{"formula": "Zn₅S₂SeTe₂", "sg": "Cm", "case": "+2% biaxial strain in the (001) plane", "xc": "SevenNet-0 (machine-learned potential)", "average volume per atom [Å³ per atom]": 24.8}
{"formula": "TiTaSi₄ (titanium tantalum silicide)", "sg": "F222", "xc": "HSE12s", "average volume per atom [Å³ per atom]": 14.1}
{"formula": "TeAsBr", "sg": "P3m1", "xc": "BEEF-vdW", "elastic constant C33 [GPa]": 8.74, "elastic constant C44 [GPa]": 4.11, "Hill-averaged Poisson ratio": 0.206}
{"formula": "TlHI₂", "sg": "C2/c", "xc": "LAK", "calculated band gap [eV]": 3.41}
{"formula": "BaSr₂CaS₄ (barium strontium calcium sulfide)", "sg": "Cmmm", "xc": "r²SCAN+D3(BJ)+SOC", "hole eff. mass (directional harmonic avg.) [m_e]": 0.571, "energy relative to the composition-weighted average of Sr₃CaS₄ and Ba₃CaS₄ in their Cmmm forms [meV atom⁻¹]": -2.374}
{"formula": "SnMoS4", "sg": "Cm", "case": "+4.5% biaxial strain in the (100) plane", "xc": "r²SCAN+rVV10", "remark": "doubtful: this method may have relaxed the cell to another structure than the given one", "lowest Γ-point phonon frequency excluding acoustic modes (imaginary reported as negative) [1/cm]": 69.47}
{"formula": "Na₃AsS₄ (sodium thioarsenate)", "sg": "I4̄3m", "xc": "DFT-PBEsol", "average volume per atom [Å³ per atom]": 21.3}
{"formula": "BaIr", "sg": "R-3m", "case": "at 4 GPa", "xc": "r²SCAN+D3(BJ)", "average volume per atom [Å³ per atom]": 26.5}
{"formula": "AlSb (aluminum antimonide)", "sg": "P6₃/mmc", "case": "-2% biaxial strain in the (0001) plane", "xc": "DFT-HSE06", "lowest Γ-point phonon frequency excluding acoustic modes (imaginary reported as negative) [1/cm]": 102.8}
{"formula": "Sc2InAl3N6", "sg": "P-3m1", "case": "+0.8% biaxial strain in the (0001) plane", "xc": "DFT-HSE06", "average volume per atom [Å³ per atom]": 10.1}
{"formula": "TiMo₂ intermetallic", "sg": "Fd3̄m", "xc": "EAM (force field)", "compression modulus [GPa]": 161}
{"formula": "InGaAlN₃ (indium gallium aluminum nitride)", "sg": "P3m1", "case": "at 10 GPa", "xc": "PET-MAD-S 1.6+D3(BJ) (machine-learned potential)", "average κL at 300 K [W/(m K)]": 80.91, "300 K lattice thermal conductivity (LTC) transverse to the c axis [W/(m K)]": 97.15, "lattice thermal conductivity in the c direction at 300 K [W/(m K)]": 48.42, "Tr(κL)/3 at 300 K with zero isotopic mass variance [W/(m K)]": 83.90}
{"formula": "S", "sg": "P3221", "case": "+0.75% uniaxial strain along [0001]", "xc": "r²SCAN+D3(BJ)", "lowest Γ-point phonon frequency excluding acoustic modes (imaginary reported as negative) [1/cm]": 22.17}
{"formula": "Ba₃Au₂Cd₂As₄ (barium gold cadmium arsenide)", "sg": "P3̄m1", "case": "on the lattice of Ba3Au2Zn2As4", "xc": "DFT-PBEsol", "lowest Γ-point phonon frequency excluding acoustic modes (imaginary reported as negative) [1/cm]": 33.05}
{"formula": "BaMg₂As₂ (barium magnesium arsenide)", "sg": "I4/mmm", "xc": "DFT-PBEsol", "remark": "without LO-TO splitting", "top zone-centre optical mode [1/cm]": 304}
{"formula": "Au₂GaAlO₄ (gold gallium aluminum oxide)", "sg": "Pnnm", "xc": "DFT-PBEsol", "lowest Γ-point phonon frequency excluding acoustic modes (imaginary reported as negative) [1/cm]": 56.28}
{"formula": "Mn₂Fe₂Ni intermetallic", "sg": "I4mm", "case": "+0.5% uniaxial strain along [001]", "xc": "MEAM (force field)", "remark": "without LO-TO splitting", "top zone-centre optical mode [1/cm]": 250}
{"formula": "CsAuMgTe₂ (cesium gold magnesium telluride)", "sg": "Cmme", "xc": "DFT (LDA)", "remark": "doubtful: it includes the strain energy of another functional's geometry", "enthalpy of formation [eV per atom]": -0.71}
{"formula": "TiMnTe₄ (titanium manganese telluride)", "sg": "P3̄m1", "case": "+1.5% shear strain between [11-20] and [0001]", "xc": "DFT-HSE06", "net spin moment [Bohr magnetons per atom]": 0.52}
{"formula": "Ge₃Ga₃Sb₃SeS₂", "sg": "P31m", "xc": "r²SCAN+rVV10", "calculated min. direct gap [eV]": 0.667}
{"formula": "TaMoS3Te", "sg": "P3m1", "case": "+1% biaxial strain in the (0001) plane", "xc": "r²SCAN+D3(BJ)", "remark": "doubtful: two programs disagree under rVV10", "density of states N(E) averaged over approximately EF ± 0.2 eV [states/eV per atom]": 0.238}
{"formula": "RbK₂LaBr₆ (rubidium potassium lanthanum bromide)", "sg": "R3", "case": "+1% biaxial strain in the (0001) plane, other dimensions held", "xc": "N12", "calculated band gap [eV]": 3.23}
{"formula": "RuB (ruthenium monoboride)", "sg": "P6₃/mmc", "xc": "DFT-r2SCAN", "lowest Γ-point phonon frequency excluding acoustic modes (imaginary reported as negative) [1/cm]": 201.0}
{"formula": "Na₂GaAlO₄ (sodium gallium aluminum oxide)", "sg": "I4̄", "xc": "DFT (LDA)", "remark": "doubtful", "hole eff. mass (directional harmonic avg.) [m_e]": 2.890}
{"formula": "Sr₂Cu₂SSeF₂", "sg": "P4mm", "xc": "TPSS", "average volume per atom [Å³ per atom]": 17.6}
{"formula": "Na2InGaH4", "sg": "Amm2", "case": "+2.4% uniaxial strain along [001], other dimensions held", "xc": "DFT-HSE06", "lowest Γ-point phonon frequency excluding acoustic modes (imaginary reported as negative) [1/cm]": -41.00}
{"formula": "Li₄OBr₂", "sg": "I4/mmm", "xc": "DFT (LDA)", "calculated band gap [eV]": 4.83}
{"formula": "WPd2", "sg": "Immm", "case": "+2% biaxial strain in the (001) plane", "xc": "DFT-HSE06", "average volume per atom [Å³ per atom]": 15.1}
{"formula": "BeZnTe₂ (beryllium zinc telluride)", "sg": "I4̄2d", "xc": "HISS", "calculated min. direct gap [eV]": 3.058, "hole eff. mass (directional harmonic avg.) [m_e]": 0.272, "GH [GPa]": 34.90, "Hill Young's modulus EH [GPa]": 87.02, "elastic constant C11 [GPa]": 90.99, "elastic constant C12 [GPa]": 41.18}
{"formula": "RaAu₂Br₆ (radium gold bromide)", "sg": "Immm", "xc": "PET-MAD-S 1.6 (machine-learned potential)", "compression modulus [GPa]": 27}
{"formula": "Cu2ZrSeS2", "sg": "Cm", "xc": "PET-OMAD-S+D3(BJ) (machine-learned potential)", "compression modulus [GPa]": 67}
{"formula": "PtNbSe₄ (platinum niobium selenide)", "sg": "P2/m", "xc": "rVV10", "compression modulus [GPa]": 40}